Q: What does r²SCAN+rVV10 give for an N atom (bonded to 2 C and Sn, and to Hf of the surface; one of 2 alike) of intact adsorbed Sn(NMe2)4 on fluorinated monoclinic HfO2(-111) surface (18.3 F/nm²) (areal coverage of 0.76 per square nanometer) (remark: the surface is metastable, as it has a lower form; a bond of the surface opens)?
A: The N-C bond distance is 1.49 Å, the N-Sn bond distance is 2.14 Å, the length of the N-Hf bond to the substrate is 2.38 Å and the height h above the top non-H atom of the adsorbate-free slab is 1.6 Å.

Q: What does harmonic transition-state theory on optB88-vdW//rev-vdW-DF2 give for the reaction Mo((CH3)3CNH)((CH3)3CN)(NH)* → Mo((CH3)3CNH)((CH3)3CN)N* + H* on Mo/N-terminated β-Mo2N(001) (remark: the same calculation in rev-vdW-DF2 missed its lab check on barriers)?
A: The log10 kf(200 °C) in s⁻¹ is 4.8, the log10 kf(300 °C) in s⁻¹ is 6.3, the log10 kf(400 °C) in s⁻¹ is 7.3 and the log10(k_rev/s⁻¹) at 300 °C, per site at unit coverages is 4.3.

Task: estimate the HSE06 on r²SCAN geometries result for an In atom (bonded to 5 O at 2.00 to 2.23 Å) in amorphous In-Ga-Zn-O (In:Ga:Zn = 3:1:1) (quenched, defect-free, sample ID 6) (remark: such values missed their lab check, which had only other elements; a learned potential made the glass).
Answer: C_Q (e²qQ/h) of ¹¹⁵In -294 MHz

Q: What does r²SCAN+rVV10 give for silver (111) surface, bare before adsorption, with 3.5 × 10¹⁴ N atoms/cm² adsorbed (0.86 nm² supercell) (remark: a rebuilt layer, which a real surface needn't reach)?
A: The pre-modification mean Bader charge of surface Ag that becomes bonded to 1 added N is -0.02 e, the q_Ag from Bader analysis, averaged over surface Ag with 1 bonded added N, after modification is 0.17 e, the mean d(Ag–Ag) of intact back bonds, pre-modification, surface Ag receiving 1 added N is 2.881 Å and the average backbond length to Ag after the modification for surface Ag bound to 1 of the added N (intact backbonds only) is 2.899 Å.